At the HISS level, a germanium vacancy (V_Ge) near the interface of SiO2 with (001)-oriented Si0.75Ge0.25 biaxially strained to match silicon (6.3 Å into Si0.75Ge0.25 from interface no. 1, site having 1 Ge and 3 Si atoms as bonding partners) (remark: one site in one model; a nearby site is lower; a lower state of another sort isn't counted; not converged with the cell's size; the same calculation in HSE06 missed its lab check) shows an energy of the -1/-2 transition level relative to the valence-band edge of Si0.75Ge0.25 of 1.14 eV.
According to HISS, interstitial H near the interface of pseudomorphic Si0.75Ge0.25 on Si(001) (d = 1.3 Å into Si from interface 1, 2-fold Si coordination for q = +1, 1-fold for q = -1) (remark: one site in one model; the same calculation in HSE06 missed its lab check) has an energy of the +1/-1 transition level relative to the valence-band edge of Si0.75Ge0.25 of 0.77 eV.
According to TASK, a Si dangling bond (backed by two Si and one Ge) with N in place of the Si near the interface of HfO2/SiO2 on Si0.75Ge0.25(001) strained to Si (0.5 Å beneath interface 1 in Si0.75Ge0.25, upper (001) Si0.75Ge0.25–SiO2 interface) (remark: one site in one model; the same calculation in HSE06 missed its lab check) has an energy of the 0/-1 transition level relative to the valence-band edge of Si0.75Ge0.25 of 0.79 eV.